First-principles data

monoclinic HfO2 (P21/c), N on O's site next to interstitial Li, charge +1, spin 1/2, on the O site with 3 Hf at a mean 2.08 Å, about C1 symmetry, nucleus: Hf with 6 O at 2.03 to 2.25 Å and 1 N at 2.22 Å, 2.22 Å from the atom with the most spin by DFT-HSE06 (remark: this charge is never the stable one) -> N↑ − N↓ in the atom's Voronoi cell -0.003 electrons, integrated d spin density inside the atomic PAW sphere -0.005 electrons
reaction Mo(N(CH3)2)4* → Mo(N(CH3)2)3* + N(CH3)2* on Mo(110) precovered with 5.7 CH3 per nm², 1.75 nm² of surface per periodic cell by optB88-vdW//rev-vdW-DF2 (remark: the same calculation in rev-vdW-DF2 missed its lab check on clean surfaces' barriers) -> E_TS − E_IS, with the adsorbed reactant as initial state 0.52 eV, E_TS(covered) − E_TS(clean), both relative to the gas phase 3.56 eV